First-principles data

transition-state theory on optB88-vdW//r²SCAN+rVV10 (no better than guessing on published processes) gives the initial uptake of tetrakis(dimethylamido)zirconium with no inhibitor on clean Cu(111) surface versus an a-Al2O3 surface with 7.2 OH groups per nm² (P_prec = 10 Pa) (remark: r2SCAN+rVV10 missed its lab check on sticking probabilities; first steps on ideal surfaces, not a film's selectivity; one patch of a glass that a learned potential made; the slab has a lower form; this approach missed its lab check on selectivity; uptake on Cu(111) may be too high) a decadic logarithm of the uptake rate ratio r(Cu(111))/r(Al2O3) at 150 °C of 0.0, a decadic logarithm of the uptake rate ratio r(Cu(111))/r(Al2O3) at 250 °C of -0.1 and a decadic logarithm of the uptake rate ratio r(Cu(111))/r(Al2O3) at 350 °C of -0.9.